First-principles data

the reaction HCHO* → CH2* + O* on Ru(0001) precovered with 1.3 dmpd per nm², 1.59 nm² cell, dmpd: 2,4-dimethylpentadienyl by harmonic transition-state theory on r2SCAN+rVV10//rev-vdW-DF2 (remark: the same calculation in rev-vdW-DF2 missed its lab check on clean surfaces' barriers; any barrier to entering the layer is left out) -> log10 of the reactive sticking coefficient at 300 °C, neglecting site blocking by the layer -0.1
the gas-phase dissociation NbCl4(OSiMe3) → NbCl3(OSiMe3) + Cl by r2SCAN-D4//ωB97X-D3(BJ) (remark: not checked against measurements) -> bond dissociation energy at 0 K 3.43 eV
In solute at the bcc Mo Σ5 (001) twist grain boundary, Γ = 1/0.99 atoms/nm² by r²SCAN (remark: only its sign was checked against measurements) -> Δ(2γ_int) per solute atom in the Rice-Wang model, solute at its most stable site on either fracture surface (negative = embrittling) -1.94 eV, ΔW_sep per unit area with the solute on its preferred fracture surface, at the most stable site -0.31 J/m2
t-Hf0.5Zr0.5O2:Er (P42/nmc) with 6.25% Er on the cation sublattice and 1.56% charge-compensating V_O on the O sublattice, epitaxially strained to the (001) plane of the polar phase at +2% biaxial strain, in its own lowest-energy orientation, single Hf15Zr15Er2O63 SQS by HSE06 on r2SCAN+rVV10 geometries (remark: not checked against measurements; the tetragonal cell is distorted, and is tetragonal only on average; 4f levels left out) -> energy of the highest filled state with respect to the polar Pca2_1 film's, with the anions as the alignment reference -0.07 eV, CBM relative to the polar Pca21 film's CBM, anion-aligned 0.68 eV
baddeleyite-type hafnium dioxide, tin at the hafnium position adjacent to tungsten at the hafnium position (SnHf–WHf), charge -1, spin 1/2, about C1 symmetry, nucleus: O with 2 Hf at 2.01 to 2.09 Å and 1 Sn at 2.09 Å, 3.85 Å from the atom with the most spin by r2SCAN on HSE06 geometries (remark: this charge is never the stable one; may be spin-contaminated; in a test radical the isotropic part was over 25% off the all-electron value) -> isotropic ¹⁷O HFCC 63.2 MHz, A_dip(¹⁷O) (A∥ = A_iso + 2A_dip) 8.02 MHz
HfZrO4 (Pc), La on Zr's site next to a vacancy of O, on the O site with 1 Hf + 2 Zr neighbours at a mean 2.11 Å, net spin 1 μB at charge -2 and 0 μB at charge -3 by HSE06 (remark: one charge is never the lowest (negative U); such barriers missed their lab check, and real ones can be far lower) -> classical activation energy for electron capture at charge -2, from the CC diagram 0.03 eV, electron capture barrier from Marcus theory (initial charge state -2) 0.04 eV
OH-terminated 4H-SiC(0001) (one OH per surface Si atom), band of the bend of OH bonded to Mo and Si (the higher in wavenumber of 2 such; one mode per cell) at the reacting site after the step O-H* + MoO2Cl2 → O-MoO2Cl* + HCl, 1.0 nm² supercell by GGA-PBEsol (remark: not checked against measurements; an idealized termination; the product may have lower forms) -> per-cell infrared absorption intensity for light polarized normal to the surface 200 km/mol
clean Ti(0001), ordered monolayer of the carboxylic acid C7H6O2 (R-COOH → RCOO* + ½ H2, R = phenyl) by BEEF-vdW on rev-vdW-DF2 geometries (remark: not checked against measurements; r2SCAN+rVV10's magnetism here may be an artefact; a small difference, which magnifies errors; at one density or more, a carboxylate has bent over, and binds through its carbon too; at one density or more, without spin, though the layer may be magnetic) -> ΔE_rxn per additional molecule for a coverage change from 3.37 to 3.85 nm⁻² (exothermic if negative) -3.6 eV, ΔE_rxn per additional molecule for a coverage change from 3.85 to 4.49 nm⁻² (exothermic if negative) -4.7 eV